## YScAl3Si2 (Cm)
r2SCAN meta-GGA results
ρλ along the worst axis: 21.2 ×10⁻¹⁶ Ω m²

## NaEuGa4 (P-6m2)
r2SCAN meta-GGA results
ρλ along the worst axis: 26.6 ×10⁻¹⁶ Ω m²

## WRuAl (Cmcm)
r2SCAN meta-GGA results
ρλ along the worst axis: 30.4 ×10⁻¹⁶ Ω m²

## Cu7Zn4Ge (P-1)
r2SCAN meta-GGA results
ρλ along the worst axis: 11.2 ×10⁻¹⁶ Ω m²

## TaRhP (Pnma)
r2SCAN meta-GGA results
ρλ along the worst axis: 17.2 ×10⁻¹⁶ Ω m²

## Sc2WRh5B2 (P4/mbm)
r2SCAN meta-GGA results
ρλ along the worst axis: 33.0 ×10⁻¹⁶ Ω m²

## Cu3Ag (C2/m)
r2SCAN meta-GGA results
ρλ along the worst axis: 9.09 ×10⁻¹⁶ Ω m²

## SrCu2Sn2 (I4/mmm)
r2SCAN meta-GGA results
ρλ along the worst axis: 15.9 ×10⁻¹⁶ Ω m²

## ZrRu4Sn3 (I4/mmm)
r2SCAN meta-GGA results
ρλ along the worst axis: 54.1 ×10⁻¹⁶ Ω m²

## MgCuIn2 (P4mm)
r2SCAN meta-GGA results
ρλ along the worst axis: 9.03 ×10⁻¹⁶ Ω m²

## EuAu2GaAl (P4/nmm)
r2SCAN meta-GGA results
ρλ along the worst axis: 30.4 ×10⁻¹⁶ Ω m²

## La6Co2Al (Immm)
r2SCAN meta-GGA results
ρλ along the worst axis: 34.2 ×10⁻¹⁶ Ω m²

## AgAuTa2S4 (P-3m1)
r2SCAN meta-GGA results
ρλ along the worst axis: 128 ×10⁻¹⁶ Ω m²

## SrZnAl2 (Cmcm)
r2SCAN meta-GGA results
ρλ along the worst axis: 23.6 ×10⁻¹⁶ Ω m²

## Ca3Pd2Ag2 (Cmmm)
r2SCAN meta-GGA results
ρλ along the worst axis: 20.5 ×10⁻¹⁶ Ω m²

## La2YNi2B2N3 (I4/mmm)
r2SCAN meta-GGA results
ρλ along the worst axis: 29.8 ×10⁻¹⁶ Ω m²